We ran RPBE//r²SCAN+rVV10 on the etch step (*O)SiF3 + HF(g) + HF(g) → *OH + HF(g) + SiF4(g) (HF breaking the last Si-O back bond, with a second HF as the proton's relay; once the site has reacted with 2 HF) on amorphous SiO2 with a free OH density of 1.4 nm⁻² (surface Si with pre-reaction bonds to F of 1.56, 1.57 and 1.58 Å and to O of 1.59 Å, of which the 1.59 Å one breaks, lateral cell area 1.45 nm²) (remark: r2SCAN+rVV10 missed its lab check on barriers; a lower path may exist; one patch of a glass that a learned potential made; one site of one small amorphous model; the barrier may be largely the molecule's release from another site; the surface is metastable, as it has a lower form) and found that its activation energy from the adsorbed state is 1.37 eV, its transition state energy ETS referenced to the free reactants is 0.89 eV and its reverse barrier from the adsorbed products is 1.29 eV.